| Crystal | Symmetry | Method | Result |
|---|---|---|---|
| Nd₂Ru₃Ge₅ | Ibam | r2SCAN | average QTAIM charge of Nd 1.57 e; average QTAIM charge of Ru -0.68 e; average QTAIM charge of Ge -0.22 e |
| SnWO4 | Pnna | r2SCAN | average QTAIM charge of Sn 1.54 e; average QTAIM charge of W 3.12 e; average QTAIM charge of O -1.16 e |
| HfNi₇P₂ | I4/mmm | r2SCAN | average QTAIM charge of Hf 1.62 e; average QTAIM charge of Ni -0.12 e; average QTAIM charge of P -0.39 e |
| TiSn(PO₄)₂ | P2₁/m | r2SCAN+rVV10 | average QTAIM charge of Ti 2.39 e; average QTAIM charge of Sn 1.57 e; average QTAIM charge of P 3.87 e; average QTAIM charge of O -1.46 e |
| SrPd₃In₃ | P6₃/m | r2SCAN | average QTAIM charge of Sr 1.41 e; average QTAIM charge of Pd -0.82 e; average QTAIM charge of In 0.35 e |
| SrAu2Br8 | I422 | r2SCAN+rVV10 | average QTAIM charge of Sr 1.60 e; average QTAIM charge of Au 0.57 e; average QTAIM charge of Br -0.34 e |
| ScTaP₂ | R3m | r2SCAN | average QTAIM charge of Sc 1.64 e; average QTAIM charge of Ta 1.45 e; average QTAIM charge of P -1.55 e |
| LiCl·H₂O | Cmcm | r2SCAN | average QTAIM charge of Li 0.91 e; average QTAIM charge of O -1.30 e; average QTAIM charge of H 0.61 e; average QTAIM charge of Cl -0.84 e |